DFT results

crystal & case & theory & γ$_{surf}$ [J/m2] \\
\hline
rocksalt lead(II) selenide & (001)-oriented surface, 12.2-Å-thick slab & PET-MAD-S 1.6 (machine-learned potential) & 0.19 \\